Calculated properties

GaN, F substituting for N, charge +1, spin 1/2, about Cs symmetry, nucleus: Ga with 3 N at 1.90 to 1.91 Å and 1 F at 2.07 Å, 3.44 Å from the atom with the most spin, mean of 2 alike by HSE06 (remark: this charge is never the stable one; the isotropic part lacks core polarization) => ⁶⁹Ga principal hyperfine coupling constant (smallest in magnitude) 46.7 MHz, middle principal value of A(⁶⁹Ga) by magnitude 47.5 MHz, gallium-69 hyperfine parameter along the principal axis of strongest coupling 74.5 MHz
β-Ga<sub>2</sub>O<sub>3</sub> in No. 12, Ga vacancy defect, charge +1, spin 1, on the Ga site with 4 O at a mean 1.84 Å, about C1 symmetry, nucleus: Ga with 4 O at 1.80 to 1.99 Å, 6.39 Å from the atom with the most spin by HSE06 (remark: a lower, rearranged state exists; the state is in doubt; the isotropic part lacks core polarization) => ⁶⁹Ga principal hyperfine coupling constant (smallest in magnitude) -12.6 MHz, middle principal value of A(⁶⁹Ga) by magnitude -13.9 MHz, gallium-69 hyperfine parameter along the principal axis of strongest coupling -15.3 MHz
InGaZnO<sub>4</sub> in No. 10, N substituting for O next to Sn substituting for Ga, Ga and Zn ordered in rows, charge +1, spin 1/2, on the O site with 2 Ga and 2 Zn at a mean 2.03 Å, about C1 symmetry, nucleus: Ga with 4 O at 1.86 to 2.23 Å and 1 N at 1.92 Å, 1.92 Å from the atom with the most spin by HSE06 (remark: the isotropic part lacks core polarization) => ⁶⁹Ga principal hyperfine coupling constant (smallest in magnitude) -99.5 MHz, middle principal value of A(⁶⁹Ga) by magnitude -101 MHz, gallium-69 hyperfine parameter along the principal axis of strongest coupling -104 MHz